compound  space group  functional  compression modulus [GPa]
Ag2Ta4O11  C2/c  r2SCAN  189
Ir2CuGa3  C2, No. 5  r2SCAN  196
Sr4Ag3As3I2  R3m, No. 160  PBEsol  25
TiSi5O12  P2, No. 3  r2SCAN  31
Ba2InAs2F  P4_2/mcm, No. 132  r²SCAN+rVV10  43
Li3Rh4AgCd4Sn4  P-43m, No. 215  r²SCAN+rVV10  115
GaGeVO5  Pnma  r2SCAN  148
Ti5MoN6  P4/mmm, No. 123  r2SCAN  295